Computed values

titanite-type CaGe2O5 [C2/c], Ge-on-Ca antisite defect by HSE06 (remark: further charges may be stable) => trap level E_t − E_v (+2/0) 1.75 eV, trap depth E_c − E_t (+2/0) 2.88 eV
LiCuCO3 [P2_1/c], substitutional F impurity at the O site, site 4e at 0.15 0.24 0.45 by r²SCAN with HSE06 band edges => trap level E_t − E_v (0/-1) 1.39 eV, trap depth E_c − E_t (0/-1) 2.17 eV
RbKS [Pnma], substitutional Cl impurity at the S site by HSE06 => trap level E_t − E_v (+1/0) 3.33 eV, trap depth E_c − E_t (+1/0) 0.07 eV
GaAl2As3 [Cc], substitutional O impurity at the As site, site 4a at 0.37 0.25 0.63 by r²SCAN with HSE06 band edges (remark: further charges may be stable) => trap level E_t − E_v (+1/-1) 1.19 eV, trap depth E_c − E_t (+1/-1) 0.89 eV
Zn8Se7S [F-43m], substitutional N impurity at the S site by HSE06 => trap level E_t − E_v (0/-1) 0.12 eV, trap depth E_c − E_t (0/-1) 2.35 eV
SrGa2As2 [P2/m], substitutional C impurity at the As site, site 2n at 0.24 0.5 0.02 by HSE06 => trap level E_t − E_v (0/-1) 0.01 eV, trap depth E_c − E_t (0/-1) 0.81 eV
tetragonal SiS2 [I-42d], substitutional F impurity at the S site by DD-RSH-CAM => trap level E_t − E_v (+1/0) 2.42 eV, trap depth E_c − E_t (+1/0) 2.49 eV, trap level E_t − E_v (0/-1) 3.52 eV, trap depth E_c − E_t (0/-1) 1.39 eV, trap level E_t − E_v (-1/-2) 4.72 eV, trap depth E_c − E_t (-1/-2) 0.19 eV
LaBiCu2O2Se2 [P4mm], substitutional Sn impurity at the Bi site by r²SCAN with HSE06 band edges => trap level E_t − E_v (0/-1) 0.01 eV, trap depth E_c − E_t (0/-1) 1.00 eV